First-principles data

Within r2SCAN on r2SCAN+rVV10 geometries, a surface Zr atom (bonded to 6 O, and to O of the adsorbate; 1.0 Å below the adsorbate-free surface's top heavy atom; one of 2 alike) beside intact adsorbed acetylacetone (enol) on bare monoclinic ZrO2(-111) (coverage 0.75 per nm²) (remark: at best metastable, as a reacted form is lower) is found to have a ground-state partial charge on Zr from Bader analysis of 2.68 e, a Bader charge on core-ionised Zr, counting the hole's positive charge of 2.70 e and a max–min spread in initial-state Zr 3d5/2 chemical shifts among like atoms of 0.17 eV.